According to DFT-PBEsol, Cd$_{3}$Zn$_{2}$SeTe$_{4}$ (space group R3m) has a volume of 30 Å³/atom. At the MS0 level, RbGaF$_{3}$ (space group P$\bar{1}$) shows a volume of 19 Å³/atom.